crystal & symmetry & system & theory & remark & result \\
\hline
trigonal TlCu$_{2}$Se$_{2}$ & P$\bar{3}$m1 & - & r2SCAN+rVV10 & - & atomic volume 21.3 Å^3/atom \\
tetragonal Fe$_{9}$Si & P4/mmm & (001) face & r²SCAN & - & work function Φ 4.94 eV \\
FePtGa & P63/mmc & (11-24) surface & r²SCAN & - & surface energy γ 1.44 J m-2 \\
monoclinic Cu$_{5}$Cr$_{2}$TiO$_{8}$ & C2/m & - & r2SCAN+U & the magnetic order is undecided & largest site-resolved magnetic moment 2.38 Bohr magnetons; μ$_{0M}$ 0.00 T; energy of the lowest non-ferromagnetic order relative to the ferromagnetic state -33 meV per magnetic atom \\
tetragonal Cs$_{3}$AuSn$_{4}$ & P$\bar{4}$m2 & (100) face & r²SCAN & may be polar & surface energy γ 0.32 J m-2 \\
tetragonal Ni$_{3}$Pd$_{4}$Cu & P4mm & - & r²SCAN & - & E$_{form}$ 0.00 eV atom⁻¹ \\
CrGa4Ge & P2221 & - & r²SCAN & - & calculated density 5.98 g/cc; energy relative to competing phases 62 meV per atom; energy of cohesion 3.15 eV atom⁻¹; electronic density of states at the Fermi level N(E$_{F}$) 0.15 per eV per atom \\
Ga2GeO5 & Pnma & - & r²SCAN & - & net magnetization 0.00 μB/atom \\
monoclinic FeCo$_{4}$Al & C2/m & - & PBEsol+DMFT at 600 K with a fixed double counting & - & percentage of magnetic-ion-derived states at the poorer edge of the DMFT gap E$_{g}$, reported as 0 if E$_{g}$ is zero or set by a wide band 0.00 %; DMFT lasting moment m averaged over the Fe sites 2.37 Bohr magnetons \\
MnO & Pbca & - & a test of r2SCAN+U's magnetic order (no splitting calculated) & - & average altermagnetic spin splitting (HSE06) 0.000 eV \\
SrCaSc2O5 & Cmcm & - & PET-MAD, harmonic, on a structure that the potential relaxed and DFT didn't & - & lowest zone-center optical phonon frequency (MLIP, imaginary shown as negative) 77 1/cm; maximum phonon frequency at Γ from a machine-learned interatomic potential (no NAC) 681 1/cm; lowest cell-doubling zone-boundary phonon frequency (MLIP, imaginary modes shown as negative) 48 1/cm; most negative phonon frequency (MLIP, 0 if no imaginary modes) 0 1/cm; highest phonon wavenumber calculated with a machine-learning force field 681 1/cm; mean phonon frequency ⟨ω⟩ (MLIP) 321 1/cm \\
tetragonal Ba$_{2}$CuSe$_{3}$ & P4/nmm & - & r²SCAN & - & theoretical band-gap energy 0.00 eV \\